Simulation summary

Pd2TeS3 in P21
functional: MACE-MPA-0 (machine-learned potential)
remark: doubtful: the cell and its end members may not have kept one structure
ΔE_mix vs. Pa-3 PdTe2 and Pa-3 PdS2: 74.71 meV per atom

Pd4TeS7 in R3
functional: PBE
remark: doubtful: the cell and its end members may not have kept one structure
ΔE_mix vs. Pa-3 PdTe2 and Pa-3 PdS2: 27.41 meV per atom